Calculated properties

crystal & system & theory & remark & result \\
\hline
O-covered TiN(111) (1 ML O in the sites the next N layer would occupy), 1/3 of the O carrying H & reaction Ru(cymene)(chd) → C16H21Ru* + H* (by C-H scission; Ru(cymene)(chd) = (1,3-cyclohexadiene)(p-cymene)ruthenium), supercell area 0.93 nm², p$_{gas}$ = 10 Pa & transition-state theory on rev-vdW-DF2//r2SCAN+rVV10 & this method missed its lab check on sticking probabilities; crowded by its periodic images; with estimated vibrations & log10 of the surface reaction rate constant relative to the adsorbed state, k in s⁻¹, T = 250 °C -14.2 \\
bare Cu(111) slab & reaction Ru(EtCp)2 → Ru(EtCp)* + EtCp* (Ru(EtCp)2 = bis(ethylcyclopentadienyl)ruthenium) at a full inhibitor layer of butanoic acid (bound by nPrCOOH → C4H7O2* + ½ H2; 6.1 per nm²), supercell area 1.48 nm², p$_{gas}$ = 10 Pa & transition-state theory on optB88-vdW//r2SCAN+rVV10 & not checked against measurements; a surface atom is drawn up, over an unknown barrier; from a constrained structure, not a true saddle; the final products' energy is unknown; the inhibitors move aside, over an unknown barrier; with estimated vibrations & log10 of the net turnover frequency in s⁻¹ at 150 °C, neglecting competing reactions -39.0; log10 of the net turnover frequency in s⁻¹ at 250 °C, neglecting competing reactions -31.7; log10 of the net turnover frequency in s⁻¹ at 350 °C, neglecting competing reactions -26.6 \\
a-HfO$_2$ (6.7 OH/nm²) & reaction [C6H4N3]* + HfCp(NMe2)3 → NMe2* + [C6H4N3]Hf(C5H5)(NMe2)2* (HfCp(NMe2)3 = (cyclopentadienyl)tris(dimethylamido)hafnium) at a full inhibitor layer of benzotriazole (bound by benzotriazole + OH* → C6H4N3* + H2O; 4.2 per nm²), supercell area 1.19 nm², p$_{gas}$ = 10 Pa & transition-state theory on r2SCAN+rVV10 & not checked against measurements; a higher saddle may lie on the way; from a constrained structure, not a true saddle; one patch of a glass that a learned potential made; with estimated vibrations & Arrhenius activation energy for reaction from the adsorbed state (250 °C) 2.83 eV; log10 of the surface reaction rate constant relative to the adsorbed state, k in s⁻¹, T = 250 °C -19.1; log10 of the reactive sticking coefficient at 250 °C -30.2 \\
bare W(110) slab & reaction [C6H5O3P]H* + HfCl4 → [C6H5O3P]HfCl3* + HCl at a full inhibitor layer of phenylphosphonic acid (bound by PhPO3H2 → PC6H6O3* + ½ H2; 2.0 per nm²), supercell area 1.48 nm², p$_{gas}$ = 10 Pa & transition-state theory on r2SCAN+rVV10 & not checked against measurements; with estimated vibrations & common logarithm of k$_{des}$ in s⁻¹ for the volatile product at 250 °C 12.1; log10 of the reactive sticking coefficient at 250 °C 0.0 \\
methylated amorphous SiO2 (a model of SiOCH), with 2.8 Si-CH3 and 1.4 OH per nm² & reaction PhPO3H2 → C6H6O3P* + H* (by O-H scission, opening one of the surface's Si-O bonds; PhPO3H2 = phenylphosphonic acid), 1.45 nm² cell, gas at 10 Pa & transition-state theory on HSE06-D3(BJ)//r2SCAN+rVV10 & r2SCAN+rVV10 missed its lab check on sticking probabilities; a lower path may exist; one patch of a glass that a learned potential made; the product can fall back, so it assumes a further step that takes 1 s; the slab may have a lower form; with estimated vibrations & log10 of the net turnover frequency in s⁻¹ at 150 °C, neglecting competing reactions -10.4; log10 of the net turnover frequency in s⁻¹ at 250 °C, neglecting competing reactions -9.5; log10 of the net turnover frequency in s⁻¹ at 350 °C, neglecting competing reactions -10.5; log10 of the net turnover frequency in s⁻¹ at 450 °C, neglecting competing reactions -11.2 \\